clean In₀.₅Ga₀.₅As(110) slab, surface Ga atom (bonded to 3 As, and to O of the adsorbate; 0.6 Å below the adsorbate-free surface's top heavy atom) beside intact adsorbed acetylacetone (enol), coverage 0.69 per nm²
functional: r2SCAN ΔSCF on r2SCAN+rVV10 geometries
remark: its lab check passed, but had no case like this; the alloy is an ordered stand-in; its calibration, in a metal, may not carry over
BE(Ga 2p3/2) relative to E_vac of the surface prior to adsorption (single-line experimental calibration): 1121.96 eV

the reaction Ir(CH2CHCH2)(CO)3* → Ir(CO)3* + CH2CHCH2* on Ir(211) precovered with 7.7 NH per nm², 1.82 nm² cell
functional: rev-vdW-DF2
remark: this method missed its lab check on clean surfaces' barriers; the barrier may be far too high, as the path may not begin at the reactant's lowest pose
transition-state energy relative to the gas-phase reactant: -2.06 eV
ETS(covered) − ETS(clean), both relative to the gas phase: 1.71 eV

underdense amorphous InGaZnO₄ of density 5.53 g/cm³, O atom (neighbours Ga at 1.86 Å (which has 4 O), In at 2.10 Å (4 O), In at 2.14 Å (5 O)), defect-free, quenched sample 6, 1 eV broadening, energy scale calibrated to ZnO's measured peak
functional: LAK with a full core hole on r2SCAN geometries
remark: such values missed their lab check; a learned potential made the glass
O K-edge absorption onset at a cross section of 0.25 Mb: 531.71 eV
O K-edge XAS centroid (528–548 eV): 538.19 eV
O K-edge XAS peak position (1st of 2 peaks): 534.5 eV
O K-edge absorption peak energy (2nd of 2 peaks): 537.6 eV

5-atom Rh cluster on hydroxylated monoclinic HfO₂(1̄11), with 2.3 terminal OH and 2.3 bridging OH per nm², lowest flat-lying form
functional: r2SCAN+rVV10
shortest Rh-Rh distance in the cluster: 2.35 angstrom
nearest-neighbour distance to surface O: 2.11 angstrom
overall charge state of the cluster from Bader charge analysis: 0.20 e
Hirshfeld net spin population N↑ − N↓ of the cluster: 4.8 μB
E_adh (vs. isolated cluster at its as-adsorbed geometry, positive if bound): 5.77 eV